DFT results

Crystal & Space group & Functional & Energy of formation [eV/atom] \\
\hline
Zr-Au-Al compound ZrAu₄Al₃ & #166 & r²SCAN & -0.5 \\
Er₂Al₃Ge₄ (erbium aluminum germanide) & #64 & r²SCAN & -0.4 \\
MoO(P₂O₇) & #62 & r²SCAN & -2.2 \\
Cs₂TlPaF₈ (cesium thallium protactinium fluoride) & #119 & r²SCAN & -3.4 \\
CsRuV₂O₈ (cesium ruthenium vanadium oxide) & #12 & r²SCAN & -2.1 \\
Cs₃Rb₄KCl₈ (cesium rubidium potassium chloride) & #166 & r2SCAN+rVV10 & -2.3 \\
RbTlBeF₄ (rubidium thallium beryllium fluoride) & #11 & r²SCAN & -3.0 \\
Pd(NH₃)₄Cl₂·4NH₃ & #14 & r2SCAN+rVV10 & -0.5 \\